DFT results

## ZrSn2S4 (Pbam, No. 55)
r2SCAN+rVV10 results
energy above competing phases: 37 meV/atom